Calculated properties

crystal & space group & system & theory & remark & result \\
\hline
adsorbate-free Au(111) surface & - & ordered monolayer of the carboxylic acid C11H5F17O2 (R-COOH → RCOO* + ½ H2, R = 1H,1H,2H,2H-perfluorodecyl), coverage 2.75 molecules nm⁻², 1 per surface cell & rev-vdW-DF2 & this kind of calculation missed its lab check; such changes were mostly too negative; without the herringbone reconstruction & change in work function after coating (Δφ) 0.20 eV \\
SiO2 (amorphous, OH coverage 4.1 nm⁻²) & - & reaction O-H* + O-P(NMe2)2* → (O)2P(NMe2)* + HNMe2 (later ligand exchange; following O-H* + P(NMe2)3 → O-P(NMe2)2* + HNMe2; the grafted P is bonded to one O of the surface), slab area 1.45 nm² per cell & HSE06-D3(BJ)//r²SCAN+rVV10 & not checked against measurements; one patch of a glass that a learned potential made & energy of the separated products relative to the initial state 0.48 eV; ΔE to the adsorbed products (before desorption) -0.40 eV; desorption energy of the gaseous byproduct 0.88 eV \\
bare (110)-oriented NiAl surface & - & ordered monolayer of the phosphonic acid C10H6F17O3P (R-PO(OH)2 → RPO3* + H2, R = 1H,1H,2H,2H-perfluorodecyl), coverage 2.89 molecules nm⁻², 1 per surface cell & rev-vdW-DF2 & this kind of calculation missed its lab check; such changes were mostly too negative & change in work function after coating (Δφ) 0.11 eV \\
Mo & Im-3m, cubic & randomly distributed substitutional Nb on Mo sites, 12.0 defects per 100 lattice sites & LDA on PBEsol geometries & - & density of states at the Fermi level 0.53 states/(eV atom) \\
a-InGaZnO (In:Ga:Zn = 2:1:3) & - & Ga atom (neighbours O at 1.82, 1.83, 1.84 and 1.87 Å; nearest metal Zn at 2.96 Å), defect-free, melt-quenched sample 5 & LAK ΔSCF on r²SCAN geometries & not checked against measurements; a learned potential made the glass & ΔBE(Ga 2p) relative to the Ga mean in the defect-free film -0.04 eV \\
an extra Au atom in amorphous Si3N4 & - & charge +2, mean over cells' lowest sites & r2SCAN & a learned potential made the glass; charge or spin leaves the guest in some cells; the guest binds to a flaw of the glass in some cells & net Bader charge of Au 0.48 e; total spin moment M_tot 1 μB \\
slab model of the tetragonal ZrO2 (112) surface (P42/nmc, free-standing, 8 cation layers) & - & indices for (a, b, c) = (3.6, 3.6, 5.2) Å, substitutional NH on O sites, 1 per 37 Å² on each side & r²SCAN+rVV10 & not checked against measurements & mean N–cation bond distance, N with 4 cation neighbors, film interior 2.14 Å; mean net atomic charge (Bader) of N with 4 nearest-neighbour cations, film interior -1.64 e \\
4H-polytype SiC(000-1) with a single H on each top C atom, after it has adsorbed 6.1 HF per nm² & - & 0.98 nm^2 surface supercell & r²SCAN+rVV10 & a rebuilt layer, which a real surface needn't reach; on the hexagonally stacked one of this polytype's two terraces & ⟨q_Bader⟩ before modification, surface C sites taking up 1 added H -2.42 e; mean atoms-in-molecules (AIM) Bader charge after the modification for surface C having 1 added H in its coordination shell -1.71 e; initial mean bond distance to back-bonded Si neighbors, intact bonds, for surface C that takes up 1 added H 1.877 Å; mean C–Si back-bond length after modification, intact back bonds of surface C bonded to 1 added H 1.863 Å \\
Ni thermal ALD process NiCl2/HI/H2 on Ni(111) & - & doses: 10 Pa for 2 s then 100 Pa for 10 s then 100 Pa for 10 s, with 5 s purges & a mean-field microkinetic model on optB88-vdW//rev-vdW-DF2 (worse than guessing on published processes) & this model missed its lab check; growth may be false or begin too cold, as the functionals may put it too far downhill; self-limited growth & net growth per cycle of nickel at a deposition temperature of 200 °C 1.7 atoms/nm²; net growth per cycle of nickel at a deposition temperature of 300 °C 2.6 atoms/nm² \\
bare Co(0001) slab & - & Cl atom (bonded to W, and to 2 Co of the surface; one of 3 alike) of intact adsorbed WCl5, adsorption density 1.19 nm⁻² & RPBE ΔSCF on r²SCAN+rVV10 geometries & not checked against measurements & ΔBE(Cl 2p3/2) vs. Cl bonded to H in HCl(g) (adsorbate-free surface work function Φ added) -3.55 eV \\
bare β-Ga2O3(010) & - & Ga atom (in C4H10Ga; bonded to 2 C, and to 2 O of the surface) of reacted GaEt3 (split into C4H10Ga (on O) and C2H5 (on Ga)), coverage 0.73 per nm² & PBEsol ΔSCF on r²SCAN+rVV10 geometries & not checked against measurements; the surface is metastable, as it has a lower form; other products may be lower & ΔEB Ga 2p3/2 relative to GaEt3 in the gas phase, Ga with 3 C neighbours 0.07 eV \\
on Pt(111), the step Pt(cyclo-CCHCHCHCH)(a) → Pt(a) + cyclo-CCHCHCHCH(a) & - & - & RPBE//rev-vdW-DF2 & an adsorbate's ring lies on the surface, and has nearly left its metal; the saddle has no imaginary mode on a rigid slab & intrinsic activation energy of the surface step, from the adsorbed reactant 0.85 eV \\
amorphous In-Zn oxide (In:Zn = 2:1) & - & In atom (bonded to 5 O; 3.81 Å from the defect) at interstitial H (charge -1; as H on metal; nearest metals Zn at 1.6 Å, Zn at 1.8 Å, Zn at 2.9 Å, In at 2.9 Å and In at 3.1 Å) & r2SCAN & not checked against measurements; a learned potential made the glass; usually not the lowest form at this charge; without the cell's charged background, about 0.2 eV higher per unit of positive charge; with the core hole its sign may differ & ΔEB(In 1s, initial state) with respect to the pristine-film In average 0.20 eV; In 1s BE shift (initial state only, same atom, defective minus pristine) 0.06 eV \\
Ti2N & P42/mnm, tetragonal & vacancy-mediated Zr diffusion, Ti-site species + V_Ti pair, chemical-potential range cut off by elemental precipitation or spontaneous vacancies, stability against other compounds not imposed & PBEsol on r²SCAN geometries & the same calculation in r2SCAN missed its lab check; diffusion in real samples may be far faster & activation energy of diffusion with equilibrium vacancies, Ti-rich 6.30 eV; activation energy of diffusion with equilibrium vacancies, N-rich 4.10 eV \\
bare θ-TaN(0001), ending in Ta & - & surface Ta atom (bonded to 3 N, and to 2 Cl of the adsorbate; level with the adsorbate-free surface's top heavy atom; one of 2 alike) beside reacted MoCl5 (split into Cl2Mo (on Ta) and 3 × Cl (on Ta)), coverage 1.12 per nm² & PBEsol ΔSCF on r²SCAN+rVV10 geometries & its lab check passed, but had no case like this; the surface is metastable, as it has a lower form; other products may be lower & Ta 4f7/2 chemical shift referenced to the substrate's own Ta 4f7/2 line -0.29 eV \\
anatase (TiO2) & - & substitutional Co on the Ti site (Co(Ti)), total spin moment of 3 μB in the 0 charge state and 4 μB in the -1 charge state, with a metastable structure in the 0 charge state & HSE06 & the same atoms are lower as another defect; a lower electronic state was found; such values missed their lab check & photoluminescence linewidth at 0 K for recombination of a conduction-band electron with the defect in charge state 0 0.57 eV \\
GaN & - & substitutional Be on the Ga site next to substitutional Zn on the Ga site (Be(Ga)–Zn(Ga)), charge -1, spin 1/2, about C1 symmetry, nucleus: Ga with 4 N at 1.95 to 1.97 Å, 4.59 Å from the atom with the most spin & HSE06 & - & spin-up minus spin-down electron count in the atom's Voronoi cell 0.006 electrons; integrated p spin density inside the atomic PAW sphere 0.006 electrons; d-orbital spin population in the atom's PAW sphere 0.002 electrons \\
NbSi2 & P6222, hexagonal & vacancy-mediated Ir diffusion, replacing niobium, with a niobium-site vacancy as its partner & r2SCAN & not checked against measurements & binding energy of the solute–vacancy pair (positive values mean binding) 0.49 eV \\
OsAl & Pm-3m & free-standing 3.15 nm thick (100) film, 21 atomic layers, both faces Al-terminated, 300 K, current along [010], by projection on atomic spheres & r2SCAN & - & ballistic conductance projected onto layer 7 from the top (Al), normalised to the total 0.3 %; ballistic conductance projected onto layer 8 from the top (Os), normalised to the total 10.5 %; ballistic conductance projected onto layer 9 from the top (Al), normalised to the total 0.3 %; ballistic conductance projected onto layer 10 from the top (Os), normalised to the total 10.7 %; ballistic conductance projected onto layer 11 from the top (Al), normalised to the total 0.3 % \\
luzonite-type Ga0.75Al0.25As & - & substitutional Si on the As site (Si(As)), alloy with an ordered atomic arrangement & r²SCAN with HSE06 band edges & this method missed its lab check & maximum stable charge state 0.00 e; q_min (lowest stable charge state) -1 e \\
CaMgSi2O6 (amorphous) & - & reaction Si-O + HF → Si-F + H-O of one molecule with one Si-O bond, representative scissile bond of 1.65 Å, attacked Si center 4-fold coordinated by O, departing O 2-fold by Si with a bond angle of 121° & r²SCAN+rVV10 & a learned potential made the glass; other bonds change too & zero-point correction ΔE_ZPE for the intact molecule adjacent to the bond before reaction (vs. isolated molecule and pristine glass) 0.06 eV; ZPE correction to ΔE_rxn (relative to the separated gas molecule and glass) 0.12 eV \\
SH/H-terminated Ge(100)-(2×1), one of each per dimer, with all SH groups on the same side of the dimer row & - & reaction S-H* + TiCl4 → S-TiCl3* + HCl (first ligand exchange), periodic surface cell, 1.28 nm² & r²SCAN+rVV10 & - & r(Ti-S), bond formed, in the product geometry 2.27 Å \\
isolated Sn atom on a single MoTe2 layer & - & - & transition-state theory on PBEsol & the same calculation in r2SCAN+rVV10 missed its lab check on barriers; the search for paths was incomplete; a saddle lies slightly off the traced path; assumes that the spin changes freely along the path; functionals disagree on its spin; the prefactor is assumed, and may be tenfold off; only a scale, as the barrier is under 3 kT & hopping rate per path in the easiest direction at 25 °C 1.9e+12 s⁻¹; hopping rate per path in the easiest direction at 100 °C 3.1e+12 s⁻¹; hopping rate per path in the easiest direction at 250 °C 5.6e+12 s⁻¹; hopping rate per path in the easiest direction at 400 °C 8.4e+12 s⁻¹ \\
short-circuited Ru/wz-Al0.67Sc0.33N/Ru heterostructure with all layers (0001)-oriented & - & 8 cation planes thick, ordered alloy with zigzag chains of the rarer cation, hcp Ru strained to fit the film, abrupt single-domain model, with 2/3 N added for each outermost cation at its top interface, polarized toward the top interface & RPBE on r²SCAN+rVV10 geometries & not checked against measurements; includes any change in the interface's reconstruction & uncorrected E_form relative to the stoichiometric interface, with the nitrogen chemical potential set by N2 at 0 K -0.54 eV per N added \\